Computed values

Compound	Symmetry	Method	Transverse speed of sound in a polycrystal [km/s]	Elastic Debye temperature [K]
FeCo6NiPd	Cm	EAM (force field)	2.443	360.7
Ti8Ru6CuAg	Fmm2	PET-OMat-S (machine-learned potential)	3.003	406.8
Mg4HfZr3Ni8	I4/mmm	PET-OMat-S (machine-learned potential)	2.512	338.0
La4Se3S	Pm-3m	PET-OMat-S (machine-learned potential)	2.033	224.3
Al4GaSb3Se3	Pmm2	PET-OMat-S (machine-learned potential)	2.179	233.8
Co7Pt6	R-3m	DFT (PBEsol)	2.095	301.4
YAgSTe	P2_1	DFT (PBEsol)	2.081	238.4
Rb8K4As3P	Imm2	MACE-MPA-0 (machine-learned potential)	1.617	155.8
ScCo2Sn	P4/mmm	r2SCAN meta-GGA	3.179	426.7
Pt2InGa3	Pn-3m	PET-OMat-S (machine-learned potential)	1.473	183.8
Eu2Ir3Pt	R-3m	MACE-MPA-0 (machine-learned potential)	1.957	245.4
Zr5TiSi4	P4/m	PET-OMAD-S (machine-learned potential)	3.505	444.5